Computed values

Crystal  System  Functional  Remark  Activation energy from the adsorbed state [eV]  Relative energy of the TS (separated reactants = 0) [eV]  Reverse activation barrier E_a,r with respect to the adsorbed products [eV]  Overall activation energy (maximum energy increase from any state to any later state, including desorption) [eV]
SiO₂(101) (α-cristobalite, 4.9 single silanols/nm²)  reaction O-Zr(C5H5)(NMe2)2* + NH3 → O-Zr(NH2)(NMe2)2* + CpH (co-reactant's ligand exchange; following O-H* + ZrCp(NMe2)3 → O-Zr(C5H5)(NMe2)2* + HNMe2; the grafted Zr is bonded to one O of the surface), 1.63 nm² cell  HSE06-D3(BJ)//r²SCAN+rVV10 with a ωB97M-V cluster correction  r2SCAN+rVV10 missed its lab check on barriers; a barrierless path may exist; a higher saddle may lie on the way  1.84  1.18  0.66  1.84